Calculated properties

Q: What does LC-ωPBE give for an O vacancy near the interface of amorphous Al2O3 on amorphous SiO2 (0.9 Å into the amorphous SiO2 from interface 1, total charge 0, reaction: Si-Si + a free H atom → Si• + H-Si, or a bridge of H) (remark: one path at one site in one model; not checked against measurements)?
A: The transition-state energy referenced to the bare neutral site and an isolated H atom is 0.13 eV and the final-state total energy relative to the neutral site and atomic H in vacuum is -0.21 eV.